DFT results

compound, space group, case, theory, remark, isotropic ¹⁷O hyperfine coupling a [MHz], axial ¹⁷O hyperfine coupling b (A∥ = a + 2b) [MHz]
HfO2, "Pca2_1, #29", "interstitial hydrogen atom complexed with aluminum on the hafnium site (H(i)–Al(Hf)), charge +1, spin 1/2, about C1 symmetry, nucleus: O with 1 H at 0.98 Å, 1 Al at 1.94 Å and 2 Hf at 2.37 to 2.57 Å, 2.73 Å from the atom with the most spin", r2SCAN on HSE06 geometries, "a lower, rearranged state exists; the electron may be partly the host's own; in a test radical the isotropic part was over 25% off the all-electron value", -7.53, -4.62